{"formula": "the gas-phase dissociative ionization e⁻ + Hdmap → (CH3)2NCH2C(CH3)OH + H⁺ + 2 e⁻", "case": "parent molecule: 1-dimethylamino-2-propanol", "xc": "CCSD(T)//ωB97X-D3(BJ)", "thermochemical threshold energy at 0 K [eV]": 17.52}
{"formula": "Si₄O₅N₂ on (001) silicon", "case": "N atom (bonded to 3 Si at 1.69 to 1.72 Å; 4.9 Å from the defect's centre; 1.9 Å into the amorphous Si4O5N2 from the interface) at interstitial H (charge -1; 1.4 Å into the Si from the interface) in a stack", "xc": "PBEsol ΔSCF on HSE06 geometries", "remark": "atoms' shifts narrowly missed their lab check; one small model of the interface", "core-level N 1s binding-energy shift (relative to the mean line inside the amorphous Si4O5N2 without the defect) [eV]": -1.10, "initial-state part of the N 1s shift (relative to the mean line inside the amorphous Si4O5N2 without the defect) [eV]": -0.88, "final-state (screening) part of the N 1s shift (relative to the mean line inside the amorphous Si4O5N2 without the defect) [eV]": -0.22}
{"formula": "hexagonal La₂O₃", "case": "pair made of an interstitial hydrogen atom and aluminum at the lanthanum position, most stable configuration of each charge state", "xc": "r²SCAN", "remark": "not checked against measurements", "relaxation volume (charge -1, Fermi level at the valence band top) [Å³]": -2.3, "relaxation volume (charge -1, Fermi level at the conduction band bottom) [Å³]": -2.6, "slope of the formation energy with tensile biaxial strain in the (001) plane (charge -1, Fermi level at the valence band top) [meV/%]": 128, "slope of the formation energy with tensile strain under uniaxial stress along [100] (charge -1, Fermi level at the valence band top, minimum over orientations) [meV/%]": 2, "slope of the formation energy with tensile strain under uniaxial stress along [100] (charge -1, Fermi level at the valence band top, maximum over orientations) [meV/%]": 36}
{"formula": "reaction [Zn(C₂O₄)(H₂O)₄] + C₂O₄²⁻ ⇌ [Zn(C₂O₄)₂(H₂O)]²⁻ + 3 H₂O in aqueous solution", "case": "ligand, in any protonation state: oxalate", "xc": "PBE0-D3(BJ)/SMD//B3LYP-D4 with no outer waters", "remark": "the same calculation in ωB97M-V/SMD missed its lab check; the method's mean absolute error on like measurements is 8.8 log units", "log10 of the binding constant at 25 °C": 12.1}
{"formula": "amorphous SiO₂ with 4.1 OH/nm²", "case": "reaction O-[C5H13O2Si]* + MoCl5 → O-MoCl4* + [C5H13O2Si]Cl at a full inhibitor layer of trimethoxy(propyl)silane (bound by Si(nPr)(OMe)3 + H* → SiC5H13O2* + CH4O; 2.8 per nm²), surface cell area 1.45 nm²", "xc": "HSE06-D3(BJ)//r2SCAN+rVV10", "remark": "not checked against measurements; an unconfirmed saddle; one patch of a glass that a learned potential made; the slab has a lower form", "transition-state energy (relative to the separated reactants) [eV]": 1.91, "activation barrier (from the adsorbed state) [eV]": 2.53}
{"formula": "Ir", "sg": "Fm3̄m, No. 225", "case": "freestanding 3.11-nm-thick (111)-oriented thin film, conduction along [101̄] at 300 K, 14 atomic planes thick", "xc": "r²SCAN", "remark": "not checked against measurements", "ballistic conductance per width (Fermi level shifted by -0.2 eV) [G₀/nm]": 70.7, "ballistic conductance per width (Fermi level shifted by -0.1 eV) [G₀/nm]": 70.1, "ballistic conductance per width (Fermi level shifted by +0.1 eV) [G₀/nm]": 70.3, "ballistic conductance per width (Fermi level shifted by +0.2 eV) [G₀/nm]": 68.5}
{"formula": "the gas-phase reaction PMe2(NCO) → PMe2 + NCO", "xc": "r2SCAN-D4//PBE0-D3(BJ)", "remark": "not checked against measurements", "bond dissociation enthalpy at 298 K [kJ/mol]": 360.6}
{"formula": "the aqueous half-reaction [Pd(OH)4(H2O)2] + 2 H⁺ + 2 e⁻ ⇌ [Pd(OH)2(H2O)2] + 2 H2O", "xc": "r2SCAN-D4/SMD//B3LYP-D4 with no outer waters", "remark": "the same calculation in ωB97M-V/SMD missed its lab check; the method's mean absolute error on like measurements is 0.26 V", "standard reduction potential vs SHE [V]": 1.12}
{"formula": "ZnSe", "sg": "F4̄3m, No. 216", "case": "(111) CTB, rotational twin, p-type, carrier concentration 10×10^20 cm^-3", "xc": "PBEsol on r2SCAN geometries", "remark": "not checked against measurements", "fault energy [mJ/m²]": 10.2}
{"formula": "freestanding ZrO₂ membrane with (100) faces and 6 cation layers, derived from the monoclinic P21/c polymorph", "case": "after adsorption of 3 H₂O per 28 Å² on each of the two surfaces", "xc": "r2SCAN+rVV10", "remark": "not checked against measurements; some molecules are loosely bound and turn easily; sensitive to the arrangement of H; the k-mesh can miss a band edge", "electron affinity (from the bulk band edge, mean of both faces) [eV]": 2.40}
{"formula": "gas-phase reaction GeCl2(OiPr)2 → GeCl2(OiPr) + OiPr", "xc": "PBE0-D3(BJ)", "remark": "not checked against measurements", "bond dissociation enthalpy at 298 K [kJ/mol]": 347.0, "reaction entropy at 298 K and 1 bar [J/(mol K)]": 204}
{"formula": "polar orthorhombic (Pca21) Hf0.5Zr0.5O2 with Ba on 6.25% of the cation sites and compensating vacancies on 3.12% of the O sites", "case": "(001) film at +2% biaxial strain, one quasi-random Hf15Zr15Ba2O62 cell", "xc": "r2SCAN+rVV10", "remark": "not checked against measurements", "lattice constant a [Å]": 5.403, "lattice constant b [Å]": 5.136, "lattice constant c [Å]": 5.065}
{"formula": "NH₂/NH-terminated β-Si₃N₄(0001) (6.0 NH₂ nm⁻², 6.0 NH nm⁻²)", "case": "band of the N-H stretch of weakly hydrogen-bonded NH bonded to two Si (one mode per cell) at the reacting site before the step N-H* + Hf(NMe2)4 → N-Hf(NMe2)3* + HNMe2, 1.5 nm² surface cell", "xc": "rev-vdW-DF2", "remark": "not checked against measurements", "infrared intensity (per cell, field normal to the surface) [km/mol]": 12}
{"formula": "gaseous SiFClBr", "case": "name: bromochlorofluorosilyl radical", "xc": "ωB97M-V//ωB97X-D3(BJ)", "Si 3s share of the extra electron's orbital in the relaxed anion [%]": 33, "Si 3p share of the extra electron's orbital in the relaxed anion [%]": 27, "Br 4p share of the extra electron's orbital in the relaxed anion [%]": 20, "Cl 3p share of the extra electron's orbital in the relaxed anion [%]": 12, "F 2p share of the extra electron's orbital in the relaxed anion [%]": 5, "root-mean-square radius of the extra electron's orbital in the relaxed anion [Å]": 2.0}
{"formula": "cluster of 4 Mo atoms on freestanding single-layer MoS₂ with one S vacancy per 16 top-layer S sites", "case": "lowest total energy among the structures sampled, no cluster-surface reaction", "xc": "rev-vdW-DF2", "remark": "the same calculation in r2SCAN+rVV10 missed its lab check; each separated part has a vacancy of its own; rests on an intact structure that is metastable against reacting with the surface", "binding energy per atom against isolated adatoms (positive if bound) [eV]": 0.28, "energy to detach one atom as an isolated adatom [eV]": 0.89, "energy to split into adsorbed clusters of 2 and 2 atoms [eV]": 0.31}
{"formula": "hydrogenated amorphous silicon carbonitride (SiCN:H) with 39% H (modelled as Si36N22C28H54)", "case": "reaction Si-H + HF → Si-F + H2 of one molecule with one Si-H bond, at one 1.49 Å bond picked as typical, with the attacked Si bonded to 1 H and 3 C, and the leaving H to 1 Si", "xc": "r2SCAN+rVV10", "remark": "the glass is a bond-switching model", "zero-point correction to the energy of the molecule beside the bond before it reacts (relative to the free gas and the empty glass) [eV]": 0.05, "zero-point correction to the transition-state energy (relative to the free gas and the empty glass) [eV]": -0.03, "zero-point correction to the reaction energy (from the free gas and the empty glass, with the by-product removed to the gas) [eV]": -0.14}
{"formula": "the aqueous oxidation of the Si-Si bond of SiH2(OH)-SiH2CH3 (a cluster model of carbon-doped silicon) by HO2⁻", "case": "3 further explicit waters, etchant at 1 mol/L, multistep oxidation", "xc": "ωB97M-V/SMD//B3LYP-D4", "remark": "this method missed its lab check", "electronic energy of the reactant complex relative to the separated reactants [kJ/mol]": -63.7, "electronic energy of the first transition state relative to the separated reactants (Si-O forms) [kJ/mol]": -42.2, "electronic energy of the intermediate relative to the separated reactants (adduct) [kJ/mol]": -58.3, "electronic energy of the second transition state relative to the separated reactants (Si-O forms, Si-Si breaks, O-O breaks and H transfer) [kJ/mol]": -32.4, "electronic energy of the product complex relative to the separated reactants [kJ/mol]": -618.3}
{"formula": "gaseous Co(allyl)", "case": "name: (allyl)cobalt", "xc": "ωB97M-V//ωB97X-D3(BJ)", "remark": "not checked against measurements; a ground state's spin is unsure", "adiabatic electron affinity [eV]": 0.64, "anion vertical detachment energy [eV]": 0.71}
{"formula": "amorphous Ga-Zn oxide (Ga:Zn = 5:1)", "case": "Ga atom (with a share of the trapped electrons; neighbours O at 1.90, 1.98 and 1.98 Å; nearest metal Ga at 2.58 Å; 1.62 Å from the defect) at an O vacancy (charge 0; the missing O was bonded to 2 Ga and 1 Zn; nearest metals Ga at 1.6 Å, Ga at 1.8 Å, Zn at 2.5 Å, Ga at 3.0 Å and Ga at 3.3 Å)", "xc": "r2SCAN ΔSCF", "remark": "not checked against measurements; a learned potential made the glass", "core-level Ga 2p binding-energy shift (relative to its element's mean in the defect-free film) [eV]": -0.20}
{"formula": "V–O hydrolysis (cluster: VO(OH)₂-OVO(OH)₂, model for: V₂O₅, reagent and solvent: water)", "case": "hydrolysis in pure water, 3 additional explicit water molecules", "xc": "PBE0-D3(BJ)/SMD//B3LYP-D4", "remark": "this method missed its lab check; the change with temperature is unreliable; the metal has fewer neighbors than in many solids, so may react far more easily than its film; the metal may hold too few waters; ωB97M-V's barriers on metals are below measured ones; forms with a further bridge, which can be much lower, were left out", "log10 of the Eyring rate per bond in s⁻¹ (80 °C, in pure water)": 1.7, "log10 of the Eyring rate per bond in s⁻¹ (160 °C, in pure water)": 1.8}
{"formula": "the gas-phase reaction [CaCl2]2 → 2 CaCl2", "xc": "PBE0-D3(BJ)", "remark": "not checked against measurements", "dissociation enthalpy at 298 K [kJ/mol]": 217.6, "reaction entropy at 298 K and 1 bar [J/(mol K)]": 162}
{"formula": "SiO2 on Si(001) (model 3)", "case": "Si atom (bonded to 1 O at 1.64 Å and 3 Si at 2.32 to 2.35 Å; 3.0 Å from the defect's centre; 2.4 Å into the Si from the interface) at a regular Si-Si bond with added H (charge 0; spin moment 1 μB; 0.5 Å into the Si from the interface) in a stack", "xc": "r2SCAN ΔSCF on HSE06 geometries", "remark": "atoms' shifts narrowly missed their lab check; one small model of the interface; the mean of any spin-split line; the passivant doesn't stay bonded at the defect; the named bond stays whole, and another breaks; the frozen core made Si's shifts 12% too large in test molecules", "core-level Si 2p binding-energy shift (relative to the same atom without the defect) [eV]": 0.03}
{"formula": "elementary step SiHOC(CH₃)(CHC(CH₃)(O))* → SiOC(CH₃)(CHC(CH₃)(O))* + H* over the Mo(321) slab", "xc": "harmonic transition-state theory on rev-vdW-DF2", "remark": "this method missed its lab check on barriers", "log10 of the forward rate constant in s⁻¹ (200 °C)": 13.0, "log10 of the forward rate constant in s⁻¹ (300 °C)": 13.1, "log10 of the forward rate constant in s⁻¹ (400 °C)": 13.1, "log10 of the backward rate constant in s⁻¹ (300 °C, per site at unit coverages)": 7.5}
{"formula": "clean W(110)", "case": "reaction AlMe2(OiPr) → AlMe(OiPr)* + Me* (AlMe2(OiPr) = isopropoxodimethylaluminium), 1.13 nm² supercell, gas pressure 10 Pa", "xc": "transition-state theory on rev-vdW-DF2//r2SCAN+rVV10", "remark": "this method missed its lab check on sticking probabilities; an unconfirmed saddle; with estimated vibrations", "log10 of the rate constant of the reaction from the adsorbed state in s⁻¹ (250 °C)": 12.9}